DFT results

When the neutral v_Mn defect in Mn2Cr3AlSe8 (R-3m, #166) (28 atoms per supercell) is calculated with DFT-r2SCAN, the total spin magnetic moment of the cell is 31 μB and the maximum local spin moment is 4.311 μB.
When MnNiN2 (I-42d) is calculated with r²SCAN+rVV10, the formation energy per atom is -0.14 eV per atom.
We ran DFT-r2SCAN on Ti3Fe2Zn (P4/mmm, #123) and found that its cell length a is 2.965 Å, its c-axis length is 9.226 Å, its ρ is 6.566 g/cc, its average distance from each atom to its closest neighbor is 2.573 Å and its mean separation ⟨d⟩ between iron and its 8 closest neighbors is 2.555 Å.
We ran DFT-PBEsol on ScTiIr (P-62m, #189) and found that its formation energy per atom is -0.71 eV per atom.
We ran DFT (LDA) on the (110) facet of Sc2Ag3 (I4/mmm, #139) (4.9 Å thick layer) (remark: doubtful: it includes the strain energy of another functional's geometry) and found that its surface formation energy is 1.31 J m-2.
When ordered Ta0.75Nb0.25Co3 (Cmmm, #65) is calculated with DFT (LDA), the density of states within about 0.4 eV of the Fermi energy is 1.126 states/eV per atom.
When a neutral Li interstitial in SrSnF6 (P312) (24-atom cell, from the pure elements) is calculated with vdW-DF2, the formation energy E_f is -3.21 eV.
We ran DFT-HSE06 on the (110) facet of L-Mg2NF (7.4 Å thick layer) and found that its average distance from each atom to its closest neighbor is 1.993 Å, its separation of the film's two opposite outermost atomic planes is 5.740 Å and its shortest interatomic distance d_min is 1.933 Å.
We ran r²SCAN+rVV10 on the neutral As_i defect in Ga3AsSb2 (Pmm2, #25) (24 atoms per supercell) and found that its computed ε(lowest unoccupied) − ε(highest occupied) is 0.000 eV.
We ran DFT-r2SCAN on the Zr_Ta defect in TaPt2Pd (Pmmn, #59) (site fraction 1/8) and found that its density of states within about 0.4 eV of the Fermi energy is 0.435 states/eV per atom.
When MgNb2C (Cm, #8) is calculated with vdW-DF3-opt2 (remark: doubtful: the average over energy may be far from the value at the Fermi level itself, and can even change the other way), the density of states within about 0.4 eV of the Fermi energy is 0.626 states/eV per atom.
When Ag3LaGa2O6 (C2/m, #12) is calculated with DFT (LDA) (remark: doubtful: it includes the strain energy of another functional's geometry), the formation energy per atom is -1.65 eV per atom.